Computed values

At the r²SCAN+rVV10 level, the Zn-In-Bi compound ZnIn$_{2}$Bi (R3m, rhombohedral) shows a reflectance (450 nm) of 70 %, a reflectance (550 nm) of 74 %, a reflectance (633 nm) of 72 % and a reflectance (650 nm) of 73 %.
According to r2SCAN, CrNi5 (Cmmm) has a reflectance (450 nm) of 63 %, a reflectance (550 nm) of 66 %, a reflectance (633 nm) of 67 % and a reflectance (650 nm) of 68 %.
At the r2SCAN level, Rh2RuIrSe8 (P2/m) shows a reflectance (450 nm) of 48 %, a reflectance (550 nm) of 46 %, a reflectance (633 nm) of 42 % and a reflectance (650 nm) of 42 %.
At the r2SCAN level, scandium tin carbide (Sc$_{7}$Sn$_{3}$C$_{2}$) (Cmmm, orthorhombic) shows a reflectance (450 nm) of 45 %, a reflectance (550 nm) of 47 %, a reflectance (633 nm) of 47 % and a reflectance (650 nm) of 48 %.